Simulation summary

* ZnAu2SiS2Te2 [No. 5]: PBEsol onset of strong absorption (10 per μm) 1.651 eV, reflectance at 589 nm 36.90 %, refractive index at 589 nm 3.930, extinction coefficient at 589 nm 0.780, refractive index at 193 nm 1.620, extinction coefficient at 193 nm 2.053
* α-V2O5 [Pmmn], +4.5% shear strain between [001] and [010]: r²SCAN mean distance to the nearest neighbour 1.696 Å, shortest distance from V to its first shell of neighbours 1.589 Å, longest distance from V to its first shell of neighbours 2.041 Å
* ordered Zr0.25Ti0.75O2 [No. 6], +2.4% [010] uniaxial strain: PBEsol (remark: doubtful) electron effective mass 3.05 electron masses
* Rh3Te4 [No. 12]: PBEsol density of states within about 0.2 eV of the Fermi level 0.567 states/eV per atom
* Pb2Al6Mn [No. 189]: WC density of states within about 0.2 eV of the Fermi level 0.360 states/eV per atom, spin polarisation near the Fermi level -10.45 %, largest spin moment on one atom 0.642 μB
* Hg2Zn6S6TeSe [No. 44], under biaxial strain of -0.8% in the (001) plane: Stillinger-Weber (force field) energy relative to the unstrained cell 0.917 meV/atom, mean in-plane stress, positive in tension -0.820 GPa
* Cs2BaPb2Te4 [C2/m], +3.6% shear strain between [001] and [010]: MS1 calculated smallest direct gap 0.986 eV
* Sr3Ru2O7 [I4/mmm], +2% biaxial strain in the (110) plane: r²SCAN density of states within about 0.4 eV of the Fermi level 0.267 states/eV per atom, spin polarisation near the Fermi level -82.34 %, largest spin moment on one atom 1.256 μB, energy relative to the unstrained cell 8.522 meV/atom, mean in-plane stress, positive in tension 4.894 GPa